Simulation summary

When Li2MoO3(TeO3) (P2_1/c) is calculated with r2SCAN+rVV10, the cohesive energy is 4.85 eV atom⁻¹.
We ran r²SCAN on scheelite-type BaMoO4 (I4_1/a) and found that its cohesive energy is 5.91 eV atom⁻¹.
When pyrite-type NiS2 (Pa-3) is calculated with r²SCAN, the cohesive energy is 3.93 eV atom⁻¹.
We ran diffusion Monte Carlo on C40 CrSi2 (geometry optimized with r2SCAN) and found that its cohesive energy is 4.29 eV atom⁻¹.
When Eu3S4 (I-43d) is calculated with r2SCAN+rVV10, the cohesive energy is 5.03 eV atom⁻¹.
We ran r²SCAN on Rh2FeSn (I4/mmm) and found that its cohesive energy is 5.09 eV atom⁻¹.
Experiment gives LiBr (Fm-3m) a cohesive energy of 3.25 eV per atom (from formation heats). We ran diffusion Monte Carlo on rocksalt LiBr (Fm-3m) (geometry optimized with r2SCAN) and found that its cohesive energy is 3.29 eV atom⁻¹.
When CuNb3O8 (P2_1/c) is calculated with r²SCAN, the cohesive energy is 6.40 eV atom⁻¹.
We ran r²SCAN on cubic Laves phase ScIr2 and found that its cohesive energy is 6.90 eV atom⁻¹.
We ran r2SCAN+rVV10 on ZnAs (Pbca) and found that its cohesive energy is 2.56 eV atom⁻¹.
We ran r²SCAN on MoSi2-type Hf2Cu (I4/mmm) and found that its cohesive energy is 5.74 eV atom⁻¹.
We ran r²SCAN on OsO4 (C2/c) and found that its cohesive energy is 4.92 eV atom⁻¹.
We ran r2SCAN+rVV10 on Fe2Ge3 (P-4c2) and found that its cohesive energy is 4.34 eV atom⁻¹.
We ran r2SCAN+rVV10 on Heusler Pd2ZrAl and found that its cohesive energy is 5.48 eV atom⁻¹.
When Ti3GeC2 (P6_3/mmc) is calculated with r2SCAN+rVV10, the cohesive energy is 6.69 eV atom⁻¹.
We ran r²SCAN on half-Heusler LuPtBi and found that its cohesive energy is 5.17 eV atom⁻¹.